crystal, space group, case, method, remark, E_f [eV]
ZrReS4, -, "neutral Re vacancy in a sheet, 36-atom cell, from the pure elements", GGA-PBEsol, -, 3.89
Zr4PtSi, P4/mcc, "neutral Pt-on-Zr antisite, 24-atom cell, from the pure elements", GAM, doubtful: it includes the strain energy of another functional's geometry, 0.01
rhombohedral LaAgSeTe, #166, "V_{Ag}^0, 32-atom cell, chemical potentials of the pure elements", GGA-PBEsol, -, 0.57
monoclinic Zr2FeSi2, #12, "C_{i}^0, 30-atom cell, chemical potentials of the pure elements", r²SCAN, -, 0.87